Calculated properties

Task: estimate the Boltzmann equation in r2SCAN result for tetragonal Ca$_{11}$(CN$_2$)$_2$N$_6$ (space group No. 136).
Answer: share of the lattice thermal conductivity that is tunnelling between modes at 300 K by the Boltzmann equation in r2SCAN 32.30 % and mean width of the phonons, as a share of their frequency, at 300 K by the Boltzmann equation in r2SCAN 5.95 %

Q: What does r2SCAN+rVV10 give for a (1 0 0) slab of monoclinic HgSn$_3$SbAs (space group No. 11)?
A: The work function is 4.36 eV.

Task: estimate the r2SCAN result for V6RhSi (space group Pm-3).
Answer: density 6.93 g/cm³, energy above competing phases 23 meV/atom, cohesive energy 5.18 eV/atom and states at Fermi level 1.14 per eV per atom

Q: What does AMSET without the carriers' screening of phonons (r2SCAN's bands fitted to HSE06's, with spin-orbit coupling) give for hexagonal RbYTe$_2$ (space group No. 194)?
A: The mobility of electrons at 900 K by AMSET is 8 cm²/(V s), the peak power factor with electrons at 900 K by AMSET is 12.5 μW/(cm K²), the Seebeck coefficient with 10¹⁹ electrons per cm³ at 900 K by AMSET is -471 μV/K, the peak figure of merit with electrons at 900 K for an assumed lattice is 0.69, the mobility of electrons at 900 K by AMSET along the second-best axis is 9 cm²/(V s) and the rate at which polar phonons scatter electrons in the pure crystal at 900 K is 402.0 per ps.

Task: estimate the r2SCAN result for a (1 0 2) slab of tetragonal La$_5$Si$_3$O (space group No. 140).
Answer: surface energy 0.89 J/m2

Task: estimate the r2SCAN result for the (210) surface of Zn2Ge3O8 (space group P4332).
Answer: surface energy 1.17 J/m2

Q: What does HSE06, with r2SCAN's spin-orbit correction give for K2Cu2ThS4 (space group C2/m)?
A: The computed band gap in the photodiode is 2.08 eV.

Task: estimate the r2SCAN result for tetragonal Cu$_2$HgO$_2$ (space group No. 96).
Answer: bulk modulus 63 GPa